Calculated properties

(100)-oriented H5 Ni1 Sr2 surface (space group I4mm, No. 107), 10.3 Å thick film / HSE06 / work function 2.33 eV
MgPb3S3Se (space group Cm) / MACE-MPA-0 (machine-learned potential) / lowest optical phonon frequency at Γ (imaginary shown as negative) 38.54 cm^-1
ordered Zr0.8Ti0.2In (space group P4/mmm, No. 123) / PET-OMAD-S (machine-learned potential) / K0 96 GPa
Ag2 Ca1 Se2 (space group P-3m1, No. 164), Sr_Ca, 1-in-6 replacement / PBEsol / substitutional energy -0.08 eV
A15 Nb3Pt, Pd_Nb, 1-in-24 replacement / PET-OMat-S (machine-learned potential) / substitutional energy 0.38 eV
Ca1 Mo6 Te6 (space group P-6, No. 174), Ca_Mo^{0} (site 1 of 2), 26 atoms per supercell, pure elements as reference / MS1 (remark: doubtful: it includes the strain energy of another functional's geometry) / ΔEf 0.57 eV
(100)-oriented Ni1 Sc1 Sn1 surface (space group Pnma, No. 62), 9.9 Å thick film / HSE06 (remark: doubtful: it includes the strain energy of another functional's geometry) / surface energy γ 1.68 J/m²
(010)-oriented Al3 Co1 Cu2 Hf2 Zr1 surface (space group Amm2, No. 38), 11.1 Å thick film / r2SCAN / work function 3.53 eV
In1 Ni2 Sb1 Zr2 (space group I-42d, No. 122) / HSEsol (remark: doubtful) / conduction-band effective mass 0.37 m₀
Al2 Mo4 Ta1 W1 (space group R-3m, No. 166) / r2SCAN / a 4.456 Å / cell length c 21.87 Å
CaGa3Al (space group I4mm), neutral Ca vacancy, 25-atom cell / PBEsol / density of states within about 0.4 eV of the Fermi energy 0.290 states/eV per atom
Pb2Sn2Se2STe (space group Amm2) / r²SCAN+rVV10 / average volume per atom 28.0 Å3/atom
La3Pt3InGa2 (space group Amm2) / PBEsol / E_f -1.00 eV atom⁻¹
(11-20)-oriented Cl6 Cs1 Sn1 Y1 surface (space group P312, No. 149), 10.8 Å thick film / r2SCAN / ionization energy 6.63 eV
MnCo2Ge (space group P4/mmm), Si substituting for Ge, 12.5% Si / PBEsol / a 3.895 Å / cell length c 2.982 Å / average bond length at the dopant site (14 nearest neighbors) 2.592 Å / volume change per atom -0.625 %
MoWRh4 (space group P-1) / r2SCAN / density of states within about 0.4 eV of the Fermi energy 0.717 states/eV per atom / alloy formation enthalpy from the Cmcm parent compounds MoRh2 and WRh2 -0.232 meV atom⁻¹
CsZnAs (space group P-6m2) / PBEsol / E_f -0.42 eV atom⁻¹
B20 PdAl, Ge_Al, 1-in-16 replacement / r2SCAN / a 4.869 Å / average bond length at the dopant site (7 nearest neighbors) 2.608 Å / volume change per atom 0.245 %
scrutinyite (lead(IV) oxide), (010) slab, 14.8 Å thick film / r2SCAN / theoretical VBM–CBM gap 0.39 eV; vs experimental value: bulk PbO2 (β, P42/mnm): optical gap = 1.7 eV
Sr2AgGe2 (space group C2/m), (010) surface, 9.3 Å film / HISS (remark: doubtful: it includes the strain energy of another functional's geometry) / surface energy γ 0.87 J/m²
(110)-oriented cerium disilicide surface (space group I41/amd, No. 141), 10.0 Å thick film / HSE06 (remark: doubtful: it includes the strain energy of another functional's geometry) / surface energy γ 0.94 J/m²
MgSc3Pd2, (110) film, about 12 Å thick / PBEsol / work function 3.67 eV
MgScGa (space group P63/mmc) / BEEF-vdW / density of states within about 0.4 eV of the Fermi energy 0.348 states/eV per atom
Hf1 S1 Se1 (space group C2/m, No. 12), ultrathin sheet, N = 5 layers / HISS / conduction-band effective mass 0.37 m₀
Pd3 Rh1 Te6 (space group R3, No. 146), Ni_Pd (site 2 of 3), 1-in-12 replacement / r2SCAN (remark: doubtful: it includes the strain energy of another functional's geometry) / substitutional energy 0.43 eV
ordered NbCoSi0.25Ge0.75 (space group P-43m, No. 215) / r2SCAN (remark: doubtful) / mh* (harmonic average over directions) 0.578 m₀
(010)-oriented N6 Ta1 Ti2 Zr3 surface (space group C2/m, No. 12), 9.4 Å thick film / HISS / density of states within about 0.2 eV of the Fermi energy 0.249 states/eV per atom
Hf1 Mo3 Se2 Te6 (space group P3m1, No. 156), As_Te (site 5 of 6), 1-in-24 replacement / MACE-MPA-0 (machine-learned potential) (remark: doubtful: it includes the strain energy of another functional's geometry) / substitutional energy 0.69 eV
AlTe, sheet / WC / ionization energy 5.08 eV
Ge2 Sc5 Te2 (space group Cmce, No. 64), Sc_Ge^{0}, cell size N_atoms = 36 / HSE06 / density of states within about 0.4 eV of the Fermi energy 0.649 states/eV per atom
Ag2 Pd9 Sn1 (space group P4/mmm, No. 123), Sn_Ag^{0}, cell size N_atoms = 24 / PBEsol+DMFT / largest long-lived d-shell local moment in the paramagnetic state 0.062 Bohr magnetons / highest instantaneous on-site magnetic moment of the d electrons 0.674 Bohr magnetons
As2 Ba3 Ca3 P4 (space group P-62m, No. 189), As_i^{0}, cell size N_atoms = 36 / SOGGA / theoretical largest gap near EF 0.428 eV / theoretical ε(lowest unoccupied) − ε(highest occupied) 0.000 eV